Formula, Space group, Case, Functional, Remark, Surface formation energy [J/m^2]
(101̄0) IrMg₃Y₃Zn₂ surface, P6̄2m, 12.3 Å thick, optB88-vdW, doubtful: it includes the strain energy of another functional's geometry, 1.15
(112̄0) Co₂La₆Pd surface, P3̄1m, 10.4 Å thick, DFT (PBEsol), -, 0.90
(001) BaInPd surface, P2₁3, 10.7 Å thick, TM, doubtful: it includes the strain energy of another functional's geometry, 0.78
(110) CoCu₄Pt₅ surface, P4/mmm, 7.7 Å thick, MACE-MPA-0 (machine-learned potential), -, 1.78
(100) Ag₃AsSe₄ surface, Pmn2₁, 8.0 Å thick, HSE06 hybrid DFT, -, 0.16
(010) In₂MgRh₃ surface, Cmmm, 13.4 Å thick, PET-OMAD-S (machine-learned potential), -, 1.53
(010) lead titanate surface, C2/m, 7.6 Å thick, SevenNet-0 (machine-learned potential), -, 0.37
(112̄0) FeH₃Na surface, P6₃/mmc, 5.0 Å thick, DFT (PBEsol), -, 0.41
Nb2Sn3, Cmce, "(001) surface, 10.6 Å film", HSE03, doubtful: it includes the strain energy of another functional's geometry, 1.45
(100) Co₂Ni₃Pd₂ surface, Imm2, 3.9 Å thick, r2SCAN meta-GGA, -, 2.10
(100) CrHf₂Si₂ surface, P4/mbm, 16.0 Å thick, DFT (PBEsol), -, 2.64
CdZn4S2Se3, Imm2, "(100) surface, 3.9 Å film", r2SCAN+D3(BJ)-ATM, doubtful: it includes the strain energy of another functional's geometry, 0.45
(110) CsLiPbSe₂ surface, C2/m, 8.6 Å thick, HSE06 hybrid DFT, -, 0.21
In3Sb2, P-3m1, "(10-10) surface, 8.5 Å film", DFT (PBEsol), -, 0.45
TaRuO4, I41md, "(100) surface, 10.2 Å film", MACE-MPA-0 (machine-learned potential), -, 0.96
YScPd2, P4/mmm, "(110) surface, 4.7 Å film", MS-PBEl, doubtful: it includes the strain energy of another functional's geometry, 1.04